Calculated properties

Tl2PdF3Cl (Amm2) by HSE06 -> calculated band-gap energy 2.64 eV
CdO3Sr2 (C2/c) by PBEsol+D3(BJ) (remark: doubtful) -> m_h* (harmonic average over directions) 1.551 mₑ
Nb2Si3Zr2 (C2/m) by HISS -> calculated band-gap energy 0.00 eV
Cu2MgSe4Si (Pmn2_1), +1% [010] uniaxial strain by MN12-SX -> calculated smallest direct gap 2.221 eV